Computed values

With a mean-field microkinetic model on rev-vdW-DF2 (worse than guessing on published processes), we obtain for Ru(CO)5 + CH3CH2I + H2 thermal ALD of Ru on an Ru(0001) substrate, reactants dosed in the order listed (doses: 10 Pa for 2 s then 100 Pa for 10 s then 100 Pa for 10 s, with 5 s purges) (remark: this model missed its lab check; the model has no sink for the precursor's carbon, so any that stays limits growth; unlimited, CVD-like growth from an endless supply of gas, with solid C favoured) a net Ru growth per cycle (100 °C) of 3.2 atoms/nm² and a net Ru growth per cycle (200 °C) of 1200 atoms/nm².